Calculated properties

r²SCAN predicts that rhombohedral CoTaO₃ (R3̄, #148) has an atomic volume of 11.1 Å³ per atom. GGA-PBEsol gives BiPO4 (I41/a) (on the lattice of BiVO4) a calculated direct gap Eg,dir of 3.217 eV. r²SCAN gives triclinic Cd₂MgZn₃Se₆ (P1, #1) an effective mass of electrons of 0.13 m0. r²SCAN gives tetragonal PtNiGe (P4/nmm, #129) a calculated band gap of 0.00 eV. WC gives tetragonal Au₂AgCd (P4/mmm, #123) an average DOS within approximately ±0.4 eV of the Fermi level of 0.291 states/eV per atom. MACE-MPA-0 (machine-learned potential) predicts that monoclinic RbPS₂ (Cc, #9) has an atomic volume of 32.0 Å³ per atom. DFT-LDA predicts that rhombohedral Mg₃Y₂O₆ (R3m, #160) (remark: doubtful) has an effective mass of electrons of 0.48 m0. GGA-PBEsol predicts that Ba2CaO3 (C2/c) (+1.2% shear strain between [001] and [010]) (remark: without LO-TO splitting) has a highest phonon wavenumber at q = 0 (without LO–TO splitting) of 551 cm⁻¹.